First-principles data

compound & space group & functional & electron effective mass m* [m0] \\
\hline
BaReCl$_6$ & R$\bar{3}$ & r2SCAN+rVV10 & 4.30 \\
Ca$_3$AlSb$_3$ & Cmce & r2SCAN+rVV10 & 0.48 \\
Rb$_2$NiCl$_6$ & Fm$\bar{3}$m & r2SCAN+U+rVV10 & 0.90 \\
ThAg$_{2}$F$_{6}$ & Immm, #71 & r²SCAN & 0.58 \\
Cs$_3$La$_2$CeTe$_6$ & C2/m & r2SCAN+rVV10 & 18.00 \\
Na$_3$Li$_2$IO$_6$ & C2/m & r²SCAN & 0.56 \\
Cs2KV2F7 & I4/mmm & r2SCAN+U & 0.51 \\
Mn$_5$V(PO$_4$)$_6$ & P1 & r2SCAN+U & 1.20 \\
C$_{18}$H$_{15}$N$_5$O & P$\bar{1}$ & r2SCAN+rVV10 & 8.10 \\
C$_{13}$H$_{21}$BrN$_2$O & P$\bar{1}$ & r2SCAN+rVV10 & 7.00 \\
tetragonal pentaerythritol (C$_5$H$_{12}$O$_4$) & - & r2SCAN+rVV10 & 0.84 \\
Rb2NaHoF6 & I4/m & r²SCAN & 0.51 \\
CdC$_{12}$N$_2$H$_{10}$Br$_2$ & P$\bar{1}$ & r2SCAN+rVV10 & 5.90 \\
LiMoS$_2$ & P$\bar{1}$ & r²SCAN & 1.20 \\
KIF & I4/mmm & r2SCAN+rVV10 & 0.97 \\
CsCl-type BaSe & - & r2SCAN+rVV10 & 0.42 \\
Ce$_3$ONSe$_2$ & C2/m & r²SCAN & 2.10 \\
RbK2SbCl6 & R3 & r2SCAN+rVV10 & 4.10 \\
Tl6MnNbS8 & P-43m & r2SCAN+rVV10 & 0.56 \\
CsMg$_2$Hg$_2$As$_3$ & P$\bar{4}$m2 & r2SCAN+rVV10 & 0.11 \\
K$_2$PtTe$_2$ & Immm & r2SCAN+rVV10 & 0.42 \\
DySr$_{2}$NaF$_{8}$ & I-4m2, #119 & r²SCAN & 0.55 \\
KMn$_6$(P$_3$O$_{10}$)(P$_2$O$_7$)$_2$ & P2$_1$/m & r2SCAN+U & 0.49 \\
Cs$_3$K$_2$AgSb$_2$ & R$\bar{3}$m & r2SCAN+rVV10 & 0.23 \\